Calculations on a sheet of SnS₂ (tin disulfide) with HSE06+D3(BJ) yield a calculated smallest direct gap of 2.724 eV.

Calculations on a sheet of GeSe₂ (germanium diselenide) (bilayer, one layer rotated by 180°, Se over deeper-lying Se) with r²SCAN+D3(BJ) yield a binding energy of the two layers of 0.303 J/m².